First-principles data

α-cristobalite SiO2(101) with a single-silanol density of 4.9 nm⁻², band of the Si-O stretch of O bonded to Hf and Si (mixed with the Hf-O stretch of O bonded to Hf and Si; one mode per cell) at the reacting site after the step O-Hf(OMe)3* + H2O → O-Hf(OH)(OMe)2* + MeOH (earlier: Hf(OMe)4 monomer binds at O-H and loses OMe as MeOH), simulation cell of 1.6 nm²; DFT (PBEsol) (remark: the product may have lower forms); average bond length for the stretching mode: 1.616 Å
(0001) surface of β-Si3N4 bearing 6.0 NH2 and 6.0 NH per square nanometer, band of the antisymmetric N-H stretch of hydrogen-bonded NH2 bonded to Hf and Si (one mode per cell) at the reacting site before the step N-HfCl3* + N2H4 → N-HfCl2(NHNH2)* + HCl (earlier: HfCl4 binds at N-H and loses Cl as HCl), simulation cell of 1.5 nm²; DFT (PBEsol); average bond length for the stretching mode: 1.034 Å
clean (100) face of silicon with p(2×2)-ordered buckled dimers, band of the N-C stretch of CH2 bonded to C and N (mixed with the C-C stretch of CH3 bonded to C; the lower in wavenumber of 2 such; 2 modes per cell) at the reacting site after the step Hf(NEtMe)4 → Hf(NEtMe)3* + NEtMe*, simulation cell of 1.2 nm²; rev-vdW-DF2 (remark: the product may have lower forms); average bond length for the stretching mode: 1.484 Å